Computed values

| compound | case | functional | remark | result |
|---|---|---|---|---|
| α-cristobalite SiO2(101) with 4.9 single silanols per nm² | reaction O-Mn(EtCp)* + H2O + H2O → O-Mn(OH)* + EtCpH + H2O (co-reactant's ligand exchange; following O-H* + Mn(EtCp)2 → O-Mn(EtCp)* + EtCpH; the grafted Mn is bonded to one O and one OH of the surface), 1.63 nm² cell | r²SCAN+rVV10 | this method missed its lab check on barriers | Ea from the adsorbed state 1.02 eV; relative energy of the transition state (zero = separated reactants) -0.77 eV; energy barrier of the reverse surface reaction, from adsorbed products 0.90 eV; energetic span δE, max(Ej − Ei) with state j after state i, desorption included 2.01 eV |
| clean Ge(001)-(2×1) apart from the reaction site | reaction PCl2* → PCl* + Cl* (decomposition of an adsorbed fragment; the group's Cl moves to a surface Ge atom that is two bonds from its site, and its P atom bonds to a surface Ge atom that is bonded to its site) at neighbouring atoms of two dimers in one row (Ge-PCl2 and Ge-Cl), in-plane supercell area 2.56 nm² | RPBE//r²SCAN+rVV10 | r2SCAN+rVV10 missed its lab check on barriers; a spin crossing wasn't calculated | ΔE‡ 0.64 eV; reverse reaction barrier 0.95 eV |